DFT (r2SCAN) gives a free-standing 1.2 nm diameter [10-10] nanowire of MoP (space group P-6m2) (44 atoms per repeat, as Mo22P22) (remark: magnetic here, unlike the bulk, perhaps spuriously) a mean change in bond length on relaxing from the ideal cut of -0.6 % and a largest distance between nuclei across the wire of 11.3 Å.